Computed values

[Ru(C$_{8}$H$_{5}$O$_{4}$)(OH)(H$_{2}$O)$_{4}$]+ in aqueous media, octahedral, doublet, ligand bound by 1 carboxyl O, protonated at carboxyl O; ligand, in any protonation state: phthalate by B3LYP-D4/C-PCM with no outer waters -> ruthenium–carboxyl oxygen bond length 2.026 Å, Ru–OH bond length 1.924 Å, minimum Ru–O(H2O) bond distance 2.097 Å, longest Ru–water bond distance 2.136 Å
[Ru(C$_{4}$H$_{5}$NO$_{4}$)(H$_{2}$O)$_{3}$]+ in aqueous media, octahedral, doublet, ligand bound by 1 amine N and 2 carboxyl O; ligand, in any protonation state: iminodiacetate by B3LYP-D4/C-PCM with no outer waters -> ruthenium–carboxyl oxygen bond length 1.979 Å, ruthenium–amine nitrogen bond length 2.074 Å, minimum Ru–O(H2O) bond distance 2.091 Å, longest Ru–water bond distance 2.151 Å